| compound | symmetry | functional | formation energy per atom [eV per atom] |
|---|---|---|---|
| LaLuAl2O6 | No. 123 | LDA | -3.59 |